HfCl4 adsorbed on Si(100)-(2×1), with one Cl on each dimer atom, coverage 0.85 per nm², intact by RPA@PBEsol//r2SCAN+rVV10 (remark: not checked against measurements) -> adsorption energy (negative if bound) -0.28 eV
atomic Cl adsorbed on Ni/Si-terminated NiSi(111) precovered with 3.5 Cl per nm², simulation cell of 1.16 nm² in the surface plane by r2SCAN+rVV10//rev-vdW-DF2 (remark: the same calculation in rev-vdW-DF2 missed its lab check on clean surfaces) -> adsorption energy (negative if bound) -3.42 eV, change in adsorption energy from the clean surface (positive if weaker) 0.55 eV
CF4 adsorbed on TiN(111), with a full layer of O in the places of the next N, coverage 1.08 per nm², intact by rev-vdW-DF2 (remark: not checked against measurements; an idealized termination) -> adsorption energy (negative if bound) -0.17 eV
SiH4 on hydroxylated α-Al2O3(0001) with 15.3 bridging OH per nm², 0.73 intact molecules per nm² by HSE06-D3//r2SCAN+rVV10 (remark: not checked against measurements) -> adsorption energy (negative if bound) -0.37 eV
Ru(C2H5)Cp(CO)2 adsorbed on Ru(0001) precovered with 3.8 NH per nm², 1.59 nm² cell by r2SCAN+rVV10//rev-vdW-DF2 (remark: the same calculation in rev-vdW-DF2 missed its lab check on clean surfaces) -> adsorption energy (negative if bound) -2.76 eV, change in adsorption energy from the clean surface (positive if weaker) 0.56 eV
GaMe3 adsorbed on a free monolayer of WS2, 0.72 intact molecules per nm² by r2SCAN+rVV10 (remark: not checked against measurements) -> adsorption energy (negative if bound) -0.49 eV
SiH2I2 adsorbed on Si-terminated TiSi(210) (axes b < c < a) by rev-vdW-DF2 (remark: this method missed its lab check; some starts fell apart, so it may be short-lived) -> adsorption energy (negative if bound) -2.08 eV, formation energy (against HI(g), SiH4(g) and H2(g)) -3.42 eV
HBr on the fluorinated anatase TiO2(101) surface, terminal F 5.2 nm⁻², bridging F 5.2 nm⁻², 0.86 intact molecules per nm² by r2SCAN+rVV10 (remark: not checked against measurements) -> adsorption energy (negative if bound) -0.21 eV
adsorbed CH4 on an isolated S-deficient MoS2 monolayer, one out of every 16 upper-face S atoms being absent, 0.72 intact molecules per nm² by rev-vdW-DF2//r2SCAN+rVV10 (remark: not checked against measurements) -> adsorption energy (negative if bound) -0.16 eV
Ru(EtCp)2 adsorbed on 4H-SiC(0001), with one H on each top Si atom, 1.02 intact molecules per nm² by HSE06-D3//r2SCAN+rVV10 (remark: not checked against measurements) -> adsorption energy (negative if bound) -0.79 eV
PH3 + bare rutile SnO2(110) system, 0.78 intact molecules per nm² by RPBE-D3//r2SCAN+rVV10 (remark: not checked against measurements; electrons probably enter the slab's conduction band, so it's sensitive to the cell and method; a lower structure may have been missed; depends on the slab's thickness) -> adsorption energy (negative if bound) -1.14 eV
Hf(NMe2)4 adsorbed on bare θ-TaN(0001), ending in Ta, 1.12 intact molecules per nm² by r2SCAN+rVV10 in VASP (remark: this method missed its lab check; the surface is metastable, as it has a lower form; at best metastable, as a reacted form is lower in r2SCAN+rVV10) -> adsorption energy (negative if bound) -4.11 eV
AlMeCl2 adsorbed on hydroxylated monoclinic HfO2(-111), with 2.3 terminal OH and 2.3 bridging OH per nm², 0.76 intact molecules per nm² by r2SCAN+rVV10 (remark: not checked against measurements; counts from the monomer, though the vapour can be largely dimers; a bond of the surface opens) -> adsorption energy (negative if bound) -3.22 eV
octafluorocyclobutane adsorbed on α-cristobalite SiO2(101) with 2.4 OSiMe3 and 2.4 OH per nm², coverage 0.61 per nm², intact by r2SCAN+rVV10 (remark: not checked against measurements; distant slab atoms move, so it may depend on the cell's size; one of several forms of this termination) -> adsorption energy (negative if bound) -0.35 eV
adsorbed AlH(CH3)2 on NiAl(110) (mixed Al/Ni termination, Al precoverage 12.8 nm⁻²), simulation cell of 0.94 nm² in the surface plane by RPBE//rev-vdW-DF2 (remark: the same calculation in rev-vdW-DF2 missed its lab check on clean surfaces) -> adsorption energy (negative if bound) -0.83 eV, change in adsorption energy from the clean surface (positive if weaker) 0.24 eV
CH3CCH(ads) on CoSi2(110) with Co/Si termination by r2SCAN+rVV10//rev-vdW-DF2 (remark: the same calculation in rev-vdW-DF2 missed its lab check) -> adsorption energy (negative if bound) -2.87 eV, formation energy (against CH4(g) and H2(g)) 2.44 eV
SiF2(CH3)2(ads) on W(110) by rev-vdW-DF2 (remark: this method missed its lab check) -> adsorption energy (negative if bound) -0.44 eV, formation energy (against CH4(g), SiH4(g), HF(g) and H2(g)) -2.76 eV
HBr surface species on a NbSi2(10-12) slab with silicon termination by rev-vdW-DF2 (remark: this method missed its lab check) -> adsorption energy (negative if bound) -0.26 eV
IrF4(ads) on Ir(111) by r2SCAN+rVV10//rev-vdW-DF2 (remark: the same calculation in rev-vdW-DF2 missed its lab check) -> adsorption energy (negative if bound) -2.98 eV, formation energy (against Ir(s), HF(g) and H2(g)) 1.65 eV
W(NtBu)2(NMe2)2 adsorbed on bare Mo(110), 0.65 intact molecules per nm² by rev-vdW-DF2 (remark: the same calculation in r2SCAN+rVV10 missed its lab check; partly dissociated, with a bond stretched by over 18%; at best metastable, as a reacted form is lower in r2SCAN+rVV10) -> adsorption energy (negative if bound) -4.18 eV
SF4 on an unpassivated Ge(100) wafer surface, p(2×2) with buckled dimers, 0.78 intact molecules per nm² by rev-vdW-DF2//r2SCAN+rVV10 (remark: the same calculation in r2SCAN+rVV10 missed its lab check; at best metastable, as a reacted form is lower in r2SCAN+rVV10) -> adsorption energy (negative if bound) -0.48 eV
HF adsorbed on GaN(0001), with H on three in four of the top Ga atoms, coverage 0.95 per nm², intact by r2SCAN+rVV10 (remark: not checked against measurements; the slab has an unscreened polarization field) -> adsorption energy (negative if bound) -0.88 eV
PH3 adsorbed on amorphous Si2N2O with 1.7 NH2, 3.4 OH and 3.4 NH per nm², coverage 0.85 per nm², intact by ωB97M-V//r2SCAN+rVV10 (remark: not checked against measurements; one small patch, and a learned potential made the glass; the surface is metastable, as it has a lower form) -> adsorption energy (negative if bound) -0.35 eV
W(CO)6 adsorbed on β-Si3N4(0001) with 6.0 NH2 and 6.0 NH per nm², coverage 0.67 per nm², intact by ωB97M-V//r2SCAN+rVV10 (remark: not checked against measurements; at best metastable, as a reacted form is lower in r2SCAN+rVV10) -> adsorption energy (negative if bound) -0.45 eV